Relaxed structures from a DFT study of the aqueous cleavage of the Si-Ge bond of SiH3-GeH3 (a cluster model of SiGe) by acid hydrolysis with H3O⁺; 3 further explicit waters

They can include metastable forms and fragments. Learned potentials proposed many of the starting structures.

The reactants' complex (1 Ge, 15 H, 4 O and 1 Si atoms, charge +1, singlet), relaxed in B3LYP-D4 in a continuum of water:
21
pbc="F F F"
Si 0.435 -2.632 0.525
Ge -1.512 -1.3 0.136
O 1.412 0.127 -2.126
O -1.546 2.552 -0.564
O 1.098 0.765 2.086
O 0.906 1.826 -0.254
H 0.435 -3.806 -0.387
H 1.673 -1.85 0.288
H 0.444 -3.126 1.927
H -1.632 -0.172 1.18
H -2.782 -2.171 0.23
H -1.477 -0.655 -1.265
H 0.61 -0.4 -2.28
H 2.089 -0.521 -1.872
H -1.684 3.097 -1.357
H -0.066 2.119 -0.391
H -2.088 1.759 -0.707
H 1.36 1.411 2.762
H 0.22 0.451 2.362
H 0.982 1.401 0.673
H 1.124 1.125 -0.967

The products' complex (1 Ge, 15 H, 4 O and 1 Si atoms, charge +1, singlet), relaxed in B3LYP-D4 in a continuum of water:
21
pbc="F F F"
Si 0.014 -2.565 1.083
Ge -1.213 0.029 -2.263
O 0.869 2.403 -0.136
O -1.046 1.181 1.413
O 2.276 0.365 -0.092
O 0.525 -0.981 1.175
H 1.169 -3.328 0.563
H -0.365 -3.057 2.43
H -1.148 -2.687 0.172
H -0.851 1.492 -2.577
H -2.138 -0.02 -1.036
H -1.94 -0.585 -3.474
H 1.724 1.287 -0.151
H 1.653 -0.27 0.423
H 0.506 2.55 -1.026
H -1.245 1.524 2.299
H 0.069 -0.769 -1.977
H 3.072 0.512 0.451
H 0.106 2.09 0.412
H -1.907 1.074 0.974
H -0.129 -0.246 1.336
